Simulation summary

- diffusion of the interstitial H along the (11-21) twin boundary in WC-type TaN: DFT-PBEsol (remark: not checked against measurements) diffusion barrier along [1-100] 0.77 eV, diffusion barrier along [11-2-6] 0.77 eV, lowest-direction migration energy relative to bulk -0.90 eV, migration barrier in the easiest direction minus the bulk's, plus the segregation energy -1.04 eV
- HfB2 (hafnium diboride) (P6/mmm, No. 191), aluminum diffusion via vacancies, on Hf's site, paired with a vacancy of Hf: DFT-r2SCAN (remark: not checked against measurements; an upper bound; a lower path may be missing; activation energies built on it missed their lab check) in-plane migration barrier, (001) plane 5.38 eV, upper limit on the migration energy for diffusion in all three dimensions 8.99 eV, peak energy of the highest impurity–vacancy exchange step, measured from the most strongly bound impurity–vacancy pair 1.05 eV